When a surface Ta atom (bonded to H and 5 N; 0.6 Å below the adsorbate-free surface's top heavy atom; one of 3 alike) beside intact adsorbed trisilylamine on bare cubic TaN(100), distorted (coverage 0.65 per nm²) is calculated with RPBE ΔSCF on r2SCAN+rVV10 geometries (remark: its lab check passed, but had no case like this; the thin slab distorts; the surface is metastable, as it has a lower form; the slab is probably too thin, so it may be 0.4 eV off; its calibration, in a metal, may not carry over; at best metastable, as a reacted form is lower; a bond of the surface opens), the core-level Ta 4f7/2 binding energy (from the Fermi level, calibrated to one measured line) is 23.57 eV.